First-principles data

Formula, Space group, Theory, Remark, Result
In2Ga5Sn2, C2/m, r2SCAN meta-GGA, -, n(In 5s) per atom summed over filled states 1.3; normalized first moment of the occupied In 5s projected density of states about E_F -4.45 eV; n(In 5p) per atom summed over filled states 1.6; normalized first moment of the occupied In 5p projected density of states about E_F -4.16 eV; n(Ga 4s) per atom summed over filled states 1.2; normalized first moment of the occupied Ga 4s projected density of states about E_F -5.77 eV
K2MgHfSe4, No. 10, r2SCAN+rVV10, -, average net Bader charge per K atom 0.79 e; average net Bader charge per Mg atom 1.69 e; average net Bader charge per Hf atom 2.15 e; average net Bader charge per Se atom -1.35 e
Ba3ZnTe2O9, No. 164, r2SCAN meta-GGA, "metallic, and in good metals electrons carry most of the heat", ratio of bulk to shear moduli (K/G) 2.23; longitudinal sound velocity 5.51 km s⁻¹; shear-wave speed c_s 2.92 km s⁻¹; Debye velocity 3.26 km s⁻¹; characteristic Debye temperature Θ 399 K; κ_min 1.1 W/(m·K)
BaNiCuAs2, No. 119, r2SCAN meta-GGA, -, perceptual lightness L* 61; a* (CIELAB colour) 9; CIELAB b* 3; colour coordinate C* (CIELAB) 9
La2SbTe, No. 59, r2SCAN+rVV10, -, hyperbolic spectral bandwidth Δ(ħω) 0.00 eV; mean imaginary part of the interband dielectric function from 800 to 2500 nm 0.73
C2H13B11KNO, No. 12, r2SCAN+rVV10, -, average electron effective mass 5.40 m0
MgCo4O8, C2, r2SCAN+U, -, m_n* at 2° to the bc-plane normal 1.4 m0; electron m* at 2° relative to the c axis 2.1 m0; m_e* along b 2.5 m0
NbGe, No. 19, r2SCAN meta-GGA, -, Re(ε) at 633 nm 3.5; ε_2 at 633 nm 23
C8H18MnN16O6, No. 2, r2SCAN+rVV10, -, mean Bader basin volume V_Bader of Mn 10.2 Å³; mean Bader basin volume V_Bader of C 8.5 Å³; mean Bader basin volume V_Bader of O 18.6 Å³; mean Bader basin volume V_Bader of N 13.1 Å³; mean Bader basin volume V_Bader of H 2.7 Å³
CdWF6, C2/m, r2SCAN+U+rVV10, -, convex hull distance ΔE_hull 29 meV/atom; density 6.14 g/cc
Sc2TiAlN, No. 123, r2SCAN meta-GGA, -, shear modulus 90.1 GPa; elastic modulus 218 GPa; Poisson's ratio ν 0.21; density 3.71 g/cc; bulk modulus (K) 125 GPa; universal anisotropic index 0.07
Sr2BiCoO6, No. 87, HSE06 hybrid DFT, -, largest absolute integrated magnetization in any Co atomic sphere 3.03 Bohr magnetons; largest absolute integrated magnetization in any O atomic sphere 0.12 Bohr magnetons